Simulation summary

Calculations on CsKRbBiF6 in R3 with r2SCAN+D3(BJ)-ATM (remark: doubtful: the cell and its end members may not have kept one structure) yield an energy of mixing from CsRb2BiF6 and CsK2BiF6 in the R3 structure of -10.01 meV/atom.